According to r2SCAN+rVV10, Pd2SbTe [P-6m2] has a mean atomic volume of 21.0 Å^3/atom.